compound  functional  remark  result
P6₃mc CdS(101̄0) with an I4̄2d CdSiAs₂(110) overlayer  r2SCAN+rVV10  -  work of interfacial separation 0.54 J m-2; shortest film–substrate distance 2.31 angstrom; interfacial dipole -0.22 eV
I4/m CsAgO(110) with an I4̄2d AgGaTe₂(101) overlayer  r2SCAN+rVV10  -  work of interfacial separation 0.34 J m-2; shortest film–substrate distance 2.29 angstrom; interfacial dipole 2.12 eV
P1̄ Te₃SeO₈(001) with a F4̄3m GaAs(110) overlayer  r2SCAN+rVV10  -  work of interfacial separation 0.31 J m-2; shortest film–substrate distance 1.93 angstrom; interfacial dipole 0.38 eV
P6₃/mmc WS₂(0001) with a P6/mmm ZrB₂(0001) overlayer  r2SCAN+rVV10  this method failed a lab check: work of separation  work of interfacial separation 2.50 J m-2
P63/mmc RhTe(10-10) on F-43m ScPdSb(110)  r2SCAN+rVV10  this method failed a lab check: work of separation  work of interfacial separation 1.16 J m-2
film of Zn(0001) on ZrO₂(110) (polar orthorhombic hafnia structure)  r2SCAN+rVV10  this method failed a lab check: a work of adhesion's change between two substrates  work of separation (WoS) 0.94 J m-2; adhesion energy W_ad (capped at twice the metal's surface energy) 0.94 J m-2
P3̄m1 Ag₂BaS₂(0001) with an I4̄2m Cu₂WS₄(001) overlayer  r2SCAN+rVV10  -  work of interfacial separation 0.50 J m-2; shortest film–substrate distance 2.60 angstrom; interfacial dipole -0.24 eV
R3̄c LaAlO₃(0001) with a P6₃/mmc MoS₂(0001) overlayer  r2SCAN+rVV10  -  work of interfacial separation 0.38 J m-2; shortest film–substrate distance 2.99 angstrom; interfacial dipole 0.08 eV
F4̄3m GaP(111)B with a P6₃/m Sr₃GaN₃(0001) overlayer  r2SCAN+rVV10  -  work of interfacial separation 1.41 J m-2; shortest film–substrate distance 1.87 angstrom; interfacial dipole -1.70 eV
P6/mmm NbAu2(10-10) on P42/mnm MoO2(100)  r2SCAN+rVV10  -  work of interfacial separation 3.18 J m-2; shortest film–substrate distance 1.92 angstrom; junction contact potential -2.25 eV
film of Ir(111) on Al-terminated Ti₂AlC(0001) (211 MAX structure)  r2SCAN+rVV10  this method failed its lab check  work of separation (WoS) 4.69 J m-2; adhesion energy W_ad (capped at twice the metal's surface energy) 4.69 J m-2; contact angle (CA) 52 degrees
film of Au(001) on HfN(110) (rock salt structure)  r2SCAN+rVV10  -  work of separation (WoS) 2.98 J m-2; adhesion energy W_ad (capped at twice the metal's surface energy) 2.79 J m-2; contact angle (CA) 0 degrees; interfacial distance 2.23 angstrom
P4₂/nmc HfO₂(001) with an Im3̄m Ta(100) overlayer  r2SCAN+rVV10  this method failed a lab check: work of separation  work of interfacial separation 2.43 J m-2
R3̄m AgInO₂(011̄2) with an Ibam Ba₂ZnAs₂(010) overlayer  r2SCAN+rVV10  -  work of interfacial separation 1.15 J m-2; shortest film–substrate distance 2.68 angstrom; interfacial dipole -2.11 eV
F4̄3m CuI(110) with a F4̄3m AlSb(110) overlayer  r2SCAN+rVV10  -  work of separation (WoS) 0.89 J m-2; shortest cross-interface distance d_min 2.48 angstrom; interfacial dipole 0.26 eV
P4/nmm TmOI(001) with a Pnma YCuS₂(101) overlayer  r2SCAN+rVV10  -  work of interfacial separation 0.25 J m-2; shortest film–substrate distance 3.18 angstrom; interfacial dipole 0.49 eV
Os(0001) on Ni2Si(210) (Co2Si structure)  r2SCAN+rVV10  -  work of separation (WoS) 4.67 J m-2; adhesion energy W_ad (capped at twice the metal's surface energy) 4.67 J m-2; contact angle (CA) 74 degrees; interfacial distance 1.91 angstrom
P3̄m1 CaCd₂As₂(0001) with a Pnma Ir₂Si(001) overlayer  r2SCAN+rVV10  this method failed a lab check: work of separation  work of interfacial separation 1.92 J m-2
Pnma Sr₃GeO(100) with an I4/mmm TiAl₃(101) overlayer  r2SCAN+rVV10  this method failed a lab check: work of separation  work of interfacial separation 1.35 J m-2
P63/mmc Ti(0001) on Pm-3n W(100)  r2SCAN+rVV10  -  work of interfacial separation 5.42 J m-2; shortest film–substrate distance 2.40 angstrom; junction contact potential 0.21 eV
Pmmm KAuO₂(011) with a P2₁2₁2₁ Ag₂GeO₃(001) overlayer  r2SCAN+rVV10  -  work of interfacial separation 1.25 J m-2; shortest film–substrate distance 2.21 angstrom; interfacial dipole 1.37 eV
Pm-3m TiIr3(111) on P63/mmc Pm(0001)  r2SCAN+rVV10  -  work of interfacial separation 3.88 J m-2; shortest film–substrate distance 2.68 angstrom; junction contact potential 1.63 eV
I4̄2d ZnSnSb₂(110) with a P6₃/mmc Ti₂AlN(0001) overlayer  r2SCAN+rVV10  this method failed a lab check: work of separation  work of interfacial separation 2.78 J m-2
P6₃mc CdS(112̄0) with a Pnma HfSi(001) overlayer  r2SCAN+rVV10  this method failed a lab check: work of separation  work of interfacial separation 1.28 J m-2
Pbca ZnSb(010) with a P4/nmm BaZrN₂(001) overlayer  r2SCAN+rVV10  -  work of interfacial separation 0.42 J m-2; shortest film–substrate distance 3.47 angstrom; interfacial dipole -1.98 eV
P3̄m1 TiS₂(0001) with a Pm3̄m BaZrO₃(100) overlayer  r2SCAN+rVV10  -  work of interfacial separation 0.56 J m-2; shortest film–substrate distance 2.86 angstrom; interfacial dipole -0.70 eV
Pbam Ca2SnO4(010) on I4/mmm Bi2O2Se(112)  r2SCAN+rVV10  -  work of interfacial separation 1.73 J m-2; shortest film–substrate distance 2.24 angstrom; interfacial dipole -1.98 eV
Cmc2₁ Mg₂PN₃(100) with a P4₂/mnm SnO₂(101) overlayer  r2SCAN+rVV10  -  work of interfacial separation 2.40 J m-2; shortest film–substrate distance 1.90 angstrom; interfacial dipole 3.21 eV
P4₂/mnm CoF₂(100) with a P3̄m1 ZrSe₂(0001) overlayer  r2SCAN+rVV10  -  work of interfacial separation 0.26 J m-2; shortest film–substrate distance 3.07 angstrom; interfacial dipole -0.23 eV
P4₂/n Nb₃Si(120) with a Fm3̄m ScSe(100) overlayer  r2SCAN+rVV10  -  work of interfacial separation 2.13 J m-2; shortest film–substrate distance 2.58 angstrom; junction contact potential -1.02 eV
F4̄3m SiGe(110) with a Pm3̄n V₃Sb(110) overlayer  r2SCAN+rVV10  this method failed a lab check: work of separation  work of interfacial separation 4.81 J m-2
Fd-3m La2Zr2O7(110) on R-3m SnSb2Te4(0001)  r2SCAN+rVV10  -  work of interfacial separation 0.26 J m-2; shortest film–substrate distance 3.22 angstrom; interfacial dipole -0.01 eV